DFT results

* hexagonal-phase La2O3(0001) hydroxylated to 10.0 OH groups/nm², reaction [C4H9S]* + MoO2Cl2 → Cl* + [C4H9S]MoO2Cl at a full inhibitor layer of butanethiol (bound by BuSH + OH* → C4H9S* + H2O; 5.8 per nm²), lateral cell area: 1.20 nm²: rev-vdW-DF2//r2SCAN+rVV10 (remark: not checked against measurements; in the adsorbed product the ligand only bridges to the surface; other bonds change too; the slab has a lower form; the surface has many forms, and lower ones may exist) energy change of reaction from isolated reactants to adsorbed products 0.90 eV
* bare TiN(100) surface, Mo(CO)6 adsorbed on a full inhibitor layer of pyrrole (bound by pyrrole → C4H4N* + ½ H2; 3.9 per nm²), cell footprint 1.78 nm², gas pressure set to 10 Pa: transition-state theory on rev-vdW-DF2//r2SCAN+rVV10 (remark: not checked against measurements; the inhibitors move aside, over an unknown barrier; with estimated vibrations) log10 θeq of the intact molecule at 250 °C, neglecting reactions -11.5
* a-SiO2 with an OH site density of 4.1 sites/nm², reaction O-H* + Ir(MeCp)(chd) → O-Ir(MeCp)(chd·H)* (Ir(MeCp)(chd) = (1,3-cyclohexadiene)(methylcyclopentadienyl)iridium), lateral cell area: 1.45 nm²: HSE06-D3(BJ)//r2SCAN+rVV10 (remark: not checked against measurements; one patch of a glass that a learned potential made; the slab has a lower form) energy change of reaction from isolated reactants to adsorbed products -1.00 eV
* clean tungsten (110) surface, reaction [C4H10Si]H* + Hf(NMe2)4 → [C4H10Si]Hf(NMe2)3* + HNMe2 (Hf(NMe2)4 = tetrakis(dimethylamido)hafnium) at a full inhibitor layer of butylsilane (bound by SiH3(nBu) → SiC4H11* + ½ H2; 4.7 per nm²), cell footprint 1.48 nm², gas pressure set to 10 Pa: transition-state theory on rev-vdW-DF2//r2SCAN+rVV10 (remark: not checked against measurements; from a constrained structure, not a true saddle; the final products' energy is unknown; with estimated vibrations) log10 of the net rate per site in s⁻¹ at 150 °C, ignoring competing reactions -61.7, log10 of the net rate per site in s⁻¹ at 250 °C, ignoring competing reactions -51.2, log10 of the net rate per site in s⁻¹ at 350 °C, ignoring competing reactions -44.1
* clean iridium (111) surface, reaction MoO2Cl2 → MoO2Cl* + Cl* at a full inhibitor layer of (dimethylamino)trimethylsilane (bound by SiMe3(NMe2) → SiC5H14N* + ½ H2; 1.9 per nm²), less one molecule per cell,, cell footprint 1.59 nm², gas pressure set to 10 Pa: transition-state theory on r2SCAN+rVV10 (remark: not checked against measurements; with estimated vibrations) Arrhenius activation energy for reaction from the adsorbed state (400 °C) 0.03 eV, log10 of the attempt frequency for reaction from the adsorbed state in s⁻¹ at 400 °C 13.2, base-10 logarithm of the unimolecular rate constant from the adsorbed state in s⁻¹ at 400 °C 13.0, log10 of the backward rate constant (s⁻¹) at 400 °C 11.4, log10(forward TOF / s⁻¹) at 400 °C, without the back reaction 4.2
* amorphous HfO2 with 6.7 F per nm², reaction F* + HfCp(NMe2)3 → NMe2* + Hf(C5H5)F(NMe2)2 (HfCp(NMe2)3 = (cyclopentadienyl)tris(dimethylamido)hafnium), 1.19 nm² cell: r2SCAN+rVV10 (remark: this method missed its lab check on barriers; one patch of a glass that a learned potential made; the saddle may be that of another motion; the slab has a lower form) activation barrier from the adsorbed state 1.13 eV, transition-state level, with the zero of energy at the separated reactants -1.25 eV
* clean copper (111) surface, reaction Al(iBu)3 → C12H26Al* + H* (by C-H scission; Al(iBu)3 = triisobutylaluminium) at a full inhibitor layer of aniline (bound by aniline → C6H6N* + ½ H2; 5.4 per nm²), cell footprint 1.48 nm², gas pressure set to 10 Pa: transition-state theory on r2SCAN+rVV10 (remark: not checked against measurements; a surface atom is drawn up, over an unknown barrier; an unconfirmed saddle; assumes that the H is carried off; other bonds change too; with estimated vibrations) log10 of the net rate per site in s⁻¹ at 150 °C, ignoring competing reactions -19.3, log10 of the net rate per site in s⁻¹ at 250 °C, ignoring competing reactions -16.1, log10 of the net rate per site in s⁻¹ at 350 °C, ignoring competing reactions -13.8
* bare Ru(0001), triisobutylaluminium adsorbed on a full inhibitor layer of aniline (bound by aniline → C6H6N* + ½ H2; 1.9 per nm²), less one molecule per cell,, 1.57 nm² cell: r2SCAN+rVV10 d_min(Al_molecule–Ru_surface) 2.60 Å, Al height of the precursor above the pristine layer's top heavy atom 0.0 Å
* a-InGaZnO4 with an OH site density of 6.9 sites/nm², bis(ethylbenzene)molybdenum adsorbed, lateral cell area: 1.16 nm²: transition-state theory on HSE06-D3(BJ)//r2SCAN+rVV10 (remark: not checked against measurements; an electron probably moves on adsorption; one patch of a glass that a learned potential made; the slab has a lower form) Arrhenius parameter Ea of molecular desorption at 250 °C 1.27 eV, log10(k_des/s⁻¹) for molecular desorption at 150 °C 3.0, log10(k_des/s⁻¹) for molecular desorption at 250 °C 6.0, log10(k_des/s⁻¹) for molecular desorption at 350 °C 7.9, log10(k_des/s⁻¹) for molecular desorption at 450 °C 9.3
* bare TiSi2(001) in the C54 phase, reaction C6H9* + H2 → hexyne + H* at a full inhibitor layer of 3-hexyne (bound by hexyne → C6H9* + H*; 2.6 per nm²), cell footprint 1.57 nm², gas pressure set to 10 Pa: transition-state theory on rev-vdW-DF2//r2SCAN+rVV10 (remark: r2SCAN+rVV10 missed its lab check on layers' densities and losses; the slab has a lower form) Arrhenius activation energy for reaction from the adsorbed state (250 °C) 0.64 eV, base-10 logarithm of the unimolecular rate constant from the adsorbed state in s⁻¹ at 250 °C 6.4, log10 of the reaction probability per impingement at T = 250 °C -13.3
* amorphous WO3 with 4.1 OH per nm² (a model of tungsten's native oxide), carrying the product of O-H* + Ru(acac)2(CO)2 → O-Ru(acac)(CO)2* + Hacac, H2 adsorbed, cell footprint 1.46 nm², gas pressure set to 10 Pa: transition-state theory on rev-vdW-DF2//r2SCAN+rVV10 (remark: not checked against measurements; one patch of a glass that a learned potential made; the precursor's own reaction is doubtful) log10 θeq of the intact molecule at 250 °C, neglecting reactions -8.5
* adsorbate-free amorphous Al2O3, tricarbonyl(trimethylenemethane)ruthenium adsorbed, lateral cell area: 1.11 nm²: HSE06-D3(BJ)//r2SCAN+rVV10 (remark: not checked against measurements; one patch of a glass that a learned potential made; the adsorbed molecule has a nearly broken bond) molecular adsorption energy (negative if bound) -1.43 eV